DFT results

Task: estimate the band alignment (HSE06, as a correction to r2SCAN+rVV10) result for the (010) facet of Li2CdGeS4 [Pmn21].
Answer: minimum band offset relative to InP (HSE06) 0.97 eV, HSE06 hole injection barrier from InP at the lowest-energy surface 1.11 eV and conduction-band discontinuity with respect to InP (HSE06 hybrid functional, lowest-energy surface) 0.97 eV

Task: estimate the band alignment (HSE06, as a correction to r2SCAN+rVV10) result for the (100) facet of zircon scandium orthovanadate.
Answer: minimum band offset relative to InP (HSE06) -0.66 eV, HSE06 hole injection barrier from InP at the lowest-energy surface 3.40 eV and conduction-band discontinuity with respect to InP (HSE06 hybrid functional, lowest-energy surface) -0.66 eV

Task: estimate the band alignment (HSE06, as a correction to r2SCAN+rVV10) result for the (100) surface of IrTaO4 [I41md].
Answer: minimum band offset relative to InP (HSE06) 0.09 eV, HSE06 hole injection barrier from InP at the lowest-energy surface 1.00 eV and conduction-band discontinuity with respect to InP (HSE06 hybrid functional, lowest-energy surface) 0.09 eV

Q: What does band alignment (HSE06, as a correction to r2SCAN+rVV10) give for the (211) facet of YCu3Cr4O12 [Im-3] (remark: from the mean of two faces 0.6 eV apart; a learned potential puts a cut that couldn't be used 0.15 J/m² lower)?
A: The minimum band offset relative to InP (HSE06) is -1.07 eV, the HSE06 hole injection barrier from InP at the lowest-energy surface is 1.10 eV and the conduction-band discontinuity with respect to InP (HSE06 hybrid functional, lowest-energy surface) is -1.07 eV.